Computed values

formula, space group, system, method, mean radial displacement of the defect's first coordination shell (positive outward) [Å], maximum host-atom displacement [Å]
MnRh4NiGa2, P4/mmm, "neutral Ga vacancy (site 2 of 2), 32-atom cell", DFT-PBEsol, -0.057, 0.057
ordered GaP₀.₃₇₅As₀.₆₂₅, "R3m, No. 160", "neutral phosphorus-on-gallium antisite (P_Ga) (site 5 of 8), cell size N_atoms = 48", DFT (r2SCAN), 0.055, 0.094